With ωB97X-D3(BJ), we obtain for the transition state of the gas-phase oxidative addition Mo(CH2CHCHCH2)2 + H2 → MoH2(CH2CHCHCH2)2 (triplet path, step 1 of 2) a magnitude of the imaginary frequency of 138 cm-1, a total Hirshfeld charge on the first reactant's atoms of -0.03 e and a net spin population on the first reactant's atoms of 1.93.
With ωB97X-D3(BJ), we obtain for the TS of the ligand exchange HfI4(g) + SiCl4(g) → HfClI3(g) + SiCl3I(g) (on the singlet surface) a magnitude of the imaginary frequency of 63 cm-1 and a total Hirshfeld charge on the first reactant's atoms of 0.08 e.
With ωB97X-D3(BJ), we obtain for the transition state of the gas-phase protolysis Pt(MeCp)(CH3)I2 + HI → Pt(MeCp)I3 + CH4 (singlet path) a magnitude of the imaginary frequency of 859 cm-1, a Pt-H distance (additional bond between the two reactants) of 2.00 Å, a Pt-H Mayer bond order (additional bond between the two reactants) of 0.13 and a total Hirshfeld charge on the first reactant's atoms of 0.44 e.
With ωB97X-D3(BJ), we obtain for the gas-phase protonolysis TS for Ta(CH3)3Cl2 + HBr → Ta(CH3)2BrCl2 + CH4 (on the singlet surface) a magnitude of the imaginary frequency of 326 cm-1 and a total Hirshfeld charge on the first reactant's atoms of 0.02 e.
With ωB97X-D3(BJ), we obtain for the transition state of the gas-phase abstraction Rh(EtCp)(chd) + CH3 → Rh(cyclo[C(CH2CH2)CHCHCHCH])(chd) + CH4 (doublet path; chd: 1,3-cyclohexadiene) a magnitude of the imaginary frequency of 1851 cm-1, a total Hirshfeld charge on the first reactant's atoms of 0.03 e and a net spin population on the first reactant's atoms of 0.51.
Calculations on the transition state of the gas-phase ligand exchange Pt(CH2CHCH2)2 + SiH3N(CH3)2 → Pt(CH2CHCH2)(N(CH3)2) + SiH3CH2CHCH2 (singlet path, step 1 of 2) with ωB97X-D3(BJ) yield a magnitude of the imaginary frequency of 174 cm-1 and a total Hirshfeld charge on the first reactant's atoms of 0.22 e.
Calculations on the first transition state in the aqueous cleavage of the Zr-N bond of Zr(OH)3-NHZr(OH)3 (a cluster model of the oxidised surface of a nitride of Zr) by HF with H3O⁺ (3 further explicit waters, etchant at 1 mol/L, its parts already together, a path on which the metal first binds the new group; at this point: Zr-F forms) with B3LYP-D4/C-PCM yield a magnitude of the imaginary frequency of 76 cm-1 and an angle between the forming bond and the bond to the leaving group of 67 degrees.
Calculations on the transition state of the gas-phase silylation Ni(CH2CHCH2)Cp + Si2Cl6 → Ni(SiCl3)Cp + SiCl3CH2CHCH2 (step 2 of the 2-step singlet mechanism) with ωB97X-D3(BJ) yield a magnitude of the imaginary frequency of 114 cm-1, a Ni-Si distance (additional bond between the two reactants) of 2.43 Å, a Ni-Si Mayer bond order (additional bond between the two reactants) of 0.40, a C-Si distance (additional bond between the two reactants) of 2.90 Å, a C-Si Mayer bond order (additional bond between the two reactants) of 0.13 and a total Hirshfeld charge on the first reactant's atoms of 0.13 e.
With ωB97X-D3(BJ), we obtain for the transition state of the gas-phase protolysis Cu(acac)2 + (CH3)2NNH2 → Cu(CH3N(CH3)NH)(acac) + Hacac (doublet path; Hacac: acetylacetone (enol), acac: acetylacetonate) a magnitude of the imaginary frequency of 489 cm-1, a total Hirshfeld charge on the first reactant's atoms of -0.14 e and a net spin population on the first reactant's atoms of 0.65.
Calculations on the transition state of the gas-phase protolysis MoCp2Cl2 + HCl → MoCpCl3 + CpH (on the singlet surface) with ωB97X-D3(BJ) (remark: spin-contaminated) yield a magnitude of the imaginary frequency of 875 cm-1, a total Hirshfeld charge on the first reactant's atoms of -0.02 e and a magnitude of the net spin population on the first reactant's atoms of 0.01.
Calculations on the saddle point for the gas-phase WOCl4 + HBr → W(OH)BrCl4 addition (on the singlet surface) with ωB97X-D3(BJ) yield a magnitude of the imaginary frequency of 1351 cm-1 and a total Hirshfeld charge on the first reactant's atoms of -0.05 e.
Calculations on the transition state of the gas-phase protolysis Ru(dmpd)2 + N2H4 → Ru(NH2NH)(dmpd) + Hdmpd (singlet path; Hdmpd: 2,4-dimethyl-1,3-pentadiene, dmpd: 2,4-dimethylpentadienyl) with ωB97X-D3(BJ) yield a magnitude of the imaginary frequency of 998 cm-1 and a total Hirshfeld charge on the first reactant's atoms of 0.04 e.
With ωB97X-V, we obtain for TS(MoBr4 + SiHCl3 → Mo(SiCl3)Br3 + HBr, gas-phase silylation) (triplet pathway) a magnitude of the imaginary frequency of 670 cm-1, a Mo-H distance (additional bond between the two reactants) of 1.84 Å, a Mo-H Mayer bond order (additional bond between the two reactants) of 0.30, a total Hirshfeld charge on the first reactant's atoms of -0.06 e and a net spin population on the first reactant's atoms of 1.98.
Calculations on the transition state of the gas-phase abstraction ScCp2Cl + H → ScCp2 + HCl (on the doublet potential energy surface) with ωB97X-D3(BJ) yield a magnitude of the imaginary frequency of 234 cm-1, a total Hirshfeld charge on the first reactant's atoms of -0.15 e and a net spin population on the first reactant's atoms of 0.99.
Calculations on the transition state of the gas-phase protolysis Ru(C2H5)Cp(CO)2 + PH3 → Ru(C2H5)(PH2)(CO)2 + CpH (singlet path) with ωB97X-D3(BJ) yield a magnitude of the imaginary frequency of 1145 cm-1 and a total Hirshfeld charge on the first reactant's atoms of -0.02 e.
With ωB97X-D3(BJ), we obtain for the transition state of the gas-phase oxidative addition TaHCp2 + N2H4 → TaH(NH2)2Cp2 (triplet path, step 1 of 2) a magnitude of the imaginary frequency of 232 cm-1, a total Hirshfeld charge on the first reactant's atoms of -0.28 e and a net spin population on the first reactant's atoms of 1.88.
Calculations on the gas-phase protonolysis TS for Ga(CH3)3 + HN(CH3)2 → Ga(N(CH3)2)(CH3)2 + CH4 (on the singlet surface) with ωB97X-D3(BJ) yield a magnitude of the imaginary frequency of 1550 cm-1, a Ga-H distance (additional bond between the two reactants) of 1.87 Å, a Ga-H Mayer bond order (additional bond between the two reactants) of 0.16 and a total Hirshfeld charge on the first reactant's atoms of 0.00 e.
With ωB97X-D3(BJ), we obtain for the transition state of the gas-phase protolysis Cu(dmap)2 + (CH3)2NNH2 → Cu(CH3N(CH3)NH)(dmap) + Hdmap (doublet path; Hdmap: 1-dimethylamino-2-propanol, dmap: 1-dimethylamino-2-propoxide) a magnitude of the imaginary frequency of 862 cm-1, a total Hirshfeld charge on the first reactant's atoms of 0.05 e and a net spin population on the first reactant's atoms of 0.95.
Calculations on the transition state of the gas-phase protolysis Ir(hfac)(CO)2 + HI → IrI(CO)2 + Hhfac (singlet path, step 1 of 2; Hhfac: hexafluoroacetylacetone (enol), hfac: hexafluoroacetylacetonate) with ωB97X-D3(BJ) yield a magnitude of the imaginary frequency of 189 cm-1, a Ir-H distance (additional bond between the two reactants) of 1.69 Å, a Ir-H Mayer bond order (additional bond between the two reactants) of 0.45 and a total Hirshfeld charge on the first reactant's atoms of 0.11 e.
Calculations on the transition state of the gas-phase insertion TaH3Cp2 + SiHCl → TaH2(SiH2Cl)Cp2 (on the singlet surface) with ωB97X-D3(BJ) yield a magnitude of the imaginary frequency of 212 cm-1 and a total Hirshfeld charge on the first reactant's atoms of 0.39 e.
Calculations on the TS of the ligand exchange ReF6(g) + Al(CH3)2Cl(g) → ReClF5(g) + Al(CH3)2F(g) (doublet manifold, reaction step 2 of 2) with ωB97X-D3(BJ) yield a magnitude of the imaginary frequency of 107 cm-1, a total Hirshfeld charge on the first reactant's atoms of -0.12 e and a net spin population on the first reactant's atoms of 0.96.
With ωB97X-D3(BJ), we obtain for the TS of the ligand exchange Al(CH3)2Cl(g) + BCl3(g) → Al(CH3)Cl2(g) + BCl2CH3(g) (on the singlet surface) a magnitude of the imaginary frequency of 300 cm-1 and a total Hirshfeld charge on the first reactant's atoms of -0.13 e.
Calculations on the transition state for the insertion reaction NiCl2 + SiCl2 → Ni(SiCl3)Cl in the gas phase (on the singlet surface) with ωB97X-D3(BJ) (remark: spin-contaminated) yield a magnitude of the imaginary frequency of 357 cm-1, a Ni-Cl distance (additional bond between the two reactants) of 2.32 Å, a Ni-Cl Mayer bond order (additional bond between the two reactants) of 0.53, a total Hirshfeld charge on the first reactant's atoms of -0.04 e and a magnitude of the net spin population on the first reactant's atoms of 0.09.
With ωB97X-D3(BJ), we obtain for the transition state of the gas-phase reaction Ru(C2H5)Cp(CO)2 + Si(NH2)4 → Ru(C2H5)(NH2)(CO)2 + Si(NH2)3(cyclo[CHCHCHCHCH]) (singlet path, step 2 of 2; second reactant: a molecular model of an amino group; surface modeled: silicon nitride) (remark: another of the model's groups binds in the highest saddle, which may lie too low) a magnitude of the imaginary frequency of 135 cm-1, a Ru-N distance (additional bond between the two reactants) of 2.25 Å, a Ru-N Mayer bond order (additional bond between the two reactants) of 0.36 and a total Hirshfeld charge on the first reactant's atoms of 0.03 e.